At the ωB97M-V//ωB97X-D3(BJ) level, gaseous Ni(CH3NC(CH2)NCH3)(Me-amd) (Me-amd: N,N'-dimethylacetamidinate) shows an energy of the quartet relative to the doublet of 16.7 kJ/mol.
According to DD-PBE0 on HSE06 geometries, a Pt-for-Si substitution (Pt_Si) in zinc-blende Si0.5Ge0.5 (an ordered alloy, charge +1, spin 1/2, about C3v symmetry, nucleus: Ge with 4 Si at 2.40 to 2.41 Å, 6.12 Å from the atom with the most spin, mean of 3 alike) (remark: sensitive to the k-mesh; the isotropic part lacks core polarization) has a ⁷³Ge Fermi contact hyperfine interaction of -4.29 MHz and a b(⁷³Ge) (hyperfine tensor with A∥ = a + 2b) of -0.88 MHz.
At the HSE level, substitutional Co (Co_C) in cubic diamond (C) (net spin 0 μB at charge +1 and 1 μB at charge 0) shows a (+/0) CTL above the VBM of 1.87 eV and a (+/0) CTL below the CBM of 3.42 eV.
According to optB88-vdW//rev-vdW-DF2, the reaction HfCpN* → Hf(Cp)* + N* on Hf/N-terminated HfN(100) (remark: this method puts whole depositions too far uphill) has a reaction energy with each species adsorbed separately of 2.46 eV.
At the HSE06 on r2SCAN geometries level, interstitial Si at the 90° Shockley partial in Si in Fd-3m (Burgers vector 1/6⟨112⟩, line along ⟨110⟩, glide plane (111), core structure: glide set, with the single-period reconstruction, one defect per 15.4 Å of line) (remark: not checked against measurements) shows an equilibrium charge state q at the dislocation core for E_F = E_VBM + E_g/2 of 0.00 e, an equilibrium charge state q in the bulk for E_F = E_VBM + E_g/2 of 2 e, a (0/-1) transition level above the bulk valence band maximum for the defect at the dislocation core of 0.83 eV, a bulk defect level (+2/+1) above E_v of 0.70 eV, a bulk defect level (+1/0) above E_v of 0.76 eV and a bulk defect level (0/-1) above E_v of 0.96 eV.
At the r²SCAN level, a Zn atom (bonded to 5 O at 1.95 to 2.37 Å) in amorphous Ga-Zn-O with Ga:Zn = 1:2 (defect-free, quenched sample 5) (remark: such values missed their lab check; a learned potential made the glass) shows a ⁶⁷Zn quadrupole coupling constant (C_Q) of 34.1 MHz and a η (EFG) of 0.61.
At the r²SCAN level, Pd substituting for Ni in amorphous Ni55W45 (mean over sites) (remark: a learned potential made the glass) shows a Bader charge of Pd of -0.67 e, a Bader atomic volume of Pd of 15.0 Å3, a μ(Pd) of 0 μB and a minimum interatomic distance to Pd of 2.43 angstrom.
According to r²SCAN, Cd1 Te1 in F-43m, #216 (in compression along [111], other stresses relaxed) has a true stress in compression at 12% strain of 5.36 GPa, a true stress in compression at 14% strain of 6.09 GPa, a true stress in compression at 16% strain of 6.76 GPa, a true stress in compression at 18% strain of 7.43 GPa, a true stress in compression at 20% strain of 8.06 GPa and a true stress in compression at 22% strain of 8.68 GPa.
At the LAK on r2SCAN geometries level, an In atom (bonded to 6 O; 3.27 Å from the defect) at interstitial H (charge -1; as H on metal; nearest metals Zn at 1.6 Å, Ga at 1.8 Å, In at 2.8 Å, In at 3.1 Å and In at 3.3 Å) in amorphous phase of In-Ga-Zn-O with 2:1:2 cation stoichiometry (remark: such values missed their lab check, which had only other elements; a learned potential made the glass; usually not the lowest form at this charge; the sign means little, as η is near 1) shows a ¹¹⁵In nuclear quadrupole coupling constant (C_Q) of -145 MHz.
According to HSE06-D3(BJ)//r2SCAN+rVV10, the etch step F(g) → F (on the site's own Ge), with the surface's Ge-Ge parted (the first reaction of F• near the Ge-Ge chain bond of (*Ge)(*GeH)GeF2; once the site has reacted with 1 HF) on (110) surface of germanium with one H atop every top-layer Ge atom (1.36 nm² cell) (remark: not checked against measurements) has a ΔE_rxn (separated reactants → product) of -3.35 eV.
According to r²SCAN, an O atom (bonded to 3 Ga; 2.58 Å from the defect) at an O vacancy (charge +2; the missing O was bonded to 1 In and 2 Ga; nearest metals In at 2.1 Å, Ga at 2.2 Å, Ga at 2.4 Å, Ga at 3.0 Å and Ga at 3.7 Å) in amorphous In-Ga-O with In:Ga = 1:2 (remark: such values missed their lab check; a learned potential made the glass; includes a lasting rearrangement of the glass) has an electric quadrupole coupling constant C_Q of the O-17 nucleus of 5.94 MHz and a η (EFG) of 0.29.
At the HSE06 on r2SCAN geometries level, Te-doped BAs (F-43m, 5.7×10²⁰ cm⁻³, 1.56% of As sites substituted) (periodic array of neutral dopants, at the undoped r2SCAN lattice, no spin-orbit coupling) (remark: not checked against measurements) shows a Fermi energy measured from the bottom of the conduction band for rigid filling of the undoped host bands with as many electrons of 0.205 eV and a density of states at the Fermi energy for a rigid-band model of the pristine host with equal electron density of 4.5e+21 per eV per cm³.
At the HISS level, missing O atom near the interface of an Al2O3 film on Si(001) (1.0 Å into the amorphous Al2O3 from interface 2, the lower (001) face of Si against Al2O3, at a site bonded to 2 Al + 1 Si) (remark: one site in one model; a nearby site is lower; a lower state of another sort isn't counted; a lower structure may be missing; the same calculation in HSE06 missed its lab check) shows an effective correlation energy U for defect charge q = +1 of -0.68 eV.
According to r2SCAN+rVV10, the reaction Zr* + 4 F* + 3 HI(g) → Zr vacancy + ZrFI3(g) + 3 HF(g) at a top Zr atom (originally bonded to 6 F; already out on the surface, 6.4 Å from its lattice site) on fluorine-terminated m-ZrO2(-111) with a F surface density of 18.0 nm⁻² (in a rebuilt form of the surface, 1.33 nm² cell) (remark: this method missed its lab check on which materials etch; the surface has many rebuilt forms, and lower ones may exist; the surface is metastable, as it has a lower form) has an overall energy of reaction per atom etched of 3.41 eV.
At the DD-PBE0 on HSE06 geometries level, the complex formed by a Hf-for-Al substitution and a Hf-for-Al substitution (Hf_Al–Hf_Al) in theta-Al2O3 (charge +1, spin 1/2, on the Al site with 6 O at a mean 1.93 Å and the Al site with 6 O at a mean 1.93 Å, about Cs symmetry, nucleus: Al with 6 O at 1.84 to 2.01 Å, 3.01 Å from the atom with the most spin, mean of 2 alike) (remark: the isotropic part lacks core polarization) shows an isotropic ²⁷Al HFCC of 12.0 MHz and a ²⁷Al dipolar hyperfine coupling b (A_∥ = a_iso + 2b) of 0.52 MHz.
According to G0W0@ωB97X-D3(BJ)//ωB97X-D3(BJ), gaseous HtBu-amd (name: N,N'-di-tert-butylacetamidine) (remark: not checked against measurements) has a negative of the energy of occupied level 19 relative to vacuum, counted from the highest, degenerate levels grouped of 22.1 eV, a negative of the energy of occupied level 20 relative to vacuum, counted from the highest, degenerate levels grouped of 23.2 eV, a negative of the energy of occupied level 21 relative to vacuum, counted from the highest, degenerate levels grouped of 24.1 eV, a negative of the energy of occupied level 22 relative to vacuum, counted from the highest, degenerate levels grouped of 25.2 eV, a negative of the energy of occupied level 23 relative to vacuum, counted from the highest, degenerate levels grouped of 27.0 eV and a negative of the energy of occupied level 24 relative to vacuum, counted from the highest, degenerate levels grouped of 29.0 eV.
At the transition-state theory on rev-vdW-DF2//r2SCAN+rVV10 level, the reaction O-WF5* + iPrOH → O-WF4(OiPr)* + HF (co-reactant's ligand exchange; following O-H* + WF6 → O-WF5* + HF; the grafted W is bonded to one O of the surface) on α-cristobalite SiO2(101) with a single-silanol density of 4.9 nm⁻² (1.63 nm² cell) (remark: r2SCAN+rVV10 missed its lab check on barriers) shows a log10 of the pseudo-first-order rate constant (s⁻¹) for reaction of a free site with the gas at 1 Torr and 100 °C of -1.0, a log10 of the pseudo-first-order rate constant (s⁻¹) for reaction of a free site with the gas at 1 Torr and 200 °C of -0.8, a log10 of the pseudo-first-order rate constant (s⁻¹) for reaction of a free site with the gas at 1 Torr and 300 °C of -0.6, a log10 of the pseudo-first-order rate constant (s⁻¹) for reaction of a free site with the gas at 1 Torr and 400 °C of -0.4, a decadic logarithm of the unimolecular rate constant (s⁻¹) for reaction of the adsorbed complex at 100 °C of -0.2 and a decadic logarithm of the unimolecular rate constant (s⁻¹) for reaction of the adsorbed complex at 200 °C of 2.4.
At the r²SCAN level, Cu at the Σ9 (114)[1-10] symmetric tilt grain boundary in fcc Ir (one solute atom per 1.25 nm²) (remark: not checked against measurements; the parted cell's thin grains changed as it relaxed) shows a free-surface segregation energy, ΔE_seg^FS, relative to substitutional solute in bulk Ir, for the lowest-energy site on either fracture surface (negative = segregation favored) of -0.89 eV.
According to rev-vdW-DF2 on r2SCAN+rVV10 geometries, Sr/InSe monolayer with one upper-face Se monovacancy (one Sr atom, no substrate) (remark: not checked against measurements; a trap on the path costs more to leave; leaving the opening costs more) has a penetration barrier from above, relative to the landing site of 0.74 eV and a permeation barrier through the sheet from the lower side, relative to the adsorption site where the atom lands of 1.36 eV.
At the RPBE//rev-vdW-DF2 level, SiH2I2 adsorbed on Ni-terminated δ-Ni2Si(100) (axes b < a < c) precovered with 5.7 CO per nm² (1.05 nm² cell) (remark: the same calculation in rev-vdW-DF2 missed its lab check on clean surfaces; the layer rearranges into a higher form than its reference, and a lower one may exist; it may split as it lands; an adsorbate has partly split; an adsorbed state may be short-lived) shows a change in adsorption energy relative to the clean surface (positive = weaker binding) of 1.26 eV.
At the ωB97M-V//r2SCAN+rVV10 level, NF3 on the (111) face of fluorinated bixbyite In2O3 with 3.4 bridging F/nm² (coverage 0.56 per nm², reacted: split into NO (with O from the surface, unbound) and 3 × F (on In), 3 F-N bonds opened) (remark: not checked against measurements; other products may be lower) shows a reactive adsorption energy E_ads vs. gas-phase adsorbate (more negative = stronger binding) of -4.59 eV.
According to rev-vdW-DF2, Zr substituting for one Co atom at a depth of 1.9 Å in Co/Si-terminated CoSi2(110) (Zr relaxes off the site) (remark: a host atom moved far off its site) has a vertical position of Zr above the clean surface's outermost atoms of -0.68 angstrom, an off-center displacement of Zr of 1.25 angstrom, a Zr–Si nearest-neighbour distance of 2.71 angstrom, a Zr–Co nearest-neighbour distance of 3.26 angstrom, a Bader charge on Zr of 1.32 e and a maximum relaxation distance of any host atom of 1.35 angstrom.
According to DD-r2SCAN, W on In's site next to Zn on Ga's site in InGaZnO4 in P2/m (with its cations ordered, on the In site with 6 O neighbours at a mean 2.19 Å, net spin 1 μB at charge +1 and 2 μB at charge 0, in a metastable form at charge +1) (remark: such values missed their lab check) has a ΔE_rel at q = +1, initial geometry q = 0 of 0.99 eV, a Huang–Rhys factor for lattice relaxation after the charge-state change 0 → +1, evaluated in charge state +1 of 21, a ħΩ (charge +1, +1/0 configuration coordinate) of 43 meV, a ΔE_rel at q = 0, initial geometry q = +1 of 1.00 eV, a Huang–Rhys factor for lattice relaxation after the charge-state change +1 → 0, evaluated in charge state 0 of 21 and a ħΩ (charge 0, +1/0 configuration coordinate) of 42 meV.
According to r2SCAN+rVV10, layered hexagonal (held flat) GaN with Be on 8.33% of the cation sites and Ti on 8.33% of the cation sites (stress-free, one quasi-random Ga40Be4Ti4N48 cell) (remark: not checked against measurements) has an energy difference from the wurtzite phase, E − E_wurtzite of 372.7 meV per formula unit.